MnZnBr4 [P2/m], sheet, 1 layer / LDA / ionization potential: 6.03 eV
(112̄0)-oriented Ca₂SbBr surface [P6̄m2, No. 187], film 7.9 angstroms in thickness / GGA-PBEsol / electron affinity: 2.75 eV
In3P2As [P-3m1], Se substituting for P, 1 in 8 / LDA (remark: doubtful: it includes the strain energy of another functional's geometry) / substitution energy: -1.09 eV
Co2NiSi6 [P-3m1] / PET-OMat-S (machine-learned potential) / energy of formation: -0.44 eV per atom
(112̄0)-oriented 1H-AlCaSi surface, film 4.2 angstroms in thickness / GGA-PBEsol / work function: 3.81 eV
(100)-oriented tetragonal HfO₂ surface, film 5.3 angstroms in thickness / HSE06@PBE / ionization potential: 5.86 eV
(110)-oriented SbVSe₄ surface [Imma, No. 74], film 7.7 angstroms in thickness / GGA-PBE / work function: 5.01 eV
(001)-oriented ZnS₂ surface [Pa3̄, No. 205], film 6.0 angstroms in thickness / PW91 / ionization potential: 5.26 eV
GaGeTe, neutral V_Ga in a sheet, 24-atom supercell, elemental reference states / GGA-PBE (remark: doubtful: it includes the strain energy of another functional's geometry) / defect formation energy: 1.68 eV
AlGa3Sb4 [P-43m] / PET-OMat-S (machine-learned potential) / volume: 30.1 Å³ per atom
breithauptite (NiSb), (112̄0) facet, film 7.8 angstroms in thickness / revPBE / work function: 4.56 eV
InBNP [P3m1] / r²SCAN / volume: 13.9 Å³ per atom